Computed values

Task: estimate the PBEsol result for delta′-niobium nitride (space group P63/mmc, #194) ((0001) in-plane biaxial strain of -0.5%).
Answer: density of states N(E) averaged over approximately E_F ± 0.2 eV 0.196 states/eV per atom, mean Fermi speed 4.713 10⁵ m/s, ΔE vs. the undeformed cell 1.326 meV per atom and mean in-plane stress (negative in compression) -3.793 GPa

Experimentally, unstrained SnO2 (P42/mnm) has an electron mass of 0.3 m_e (density-of-states).
Task: estimate the PBEsol result for rutile tin dioxide ([001] axis strained uniaxially by +1.5%).
Answer: CBM effective mass 0.17 m_0

Task: estimate the PBEsol result for PbZrO3 (lead zirconate) (space group Amm2, #38) (remark: doubtful: it includes the strain energy of another functional's geometry).
Answer: ΔE_f -2.55 eV per atom

Q: What does MACE-MPA-0 (machine-learned potential) give for HfGeSi2O8 (space group Cmm2, #35)?
A: The V/N is 9.5 Å^3/atom.